DFT results

InGe3N3 in P6_3/m | r2SCAN | E_form: 0.09 eV per atom
TiBaO in P4/nmm | r2SCAN | ρ: 4.44 g/cm^3 | energy relative to the most stable decomposition products: 143 meV per atom | atomization energy per atom: 5.00 eV per atom | N(EF): 0.36 per eV per atom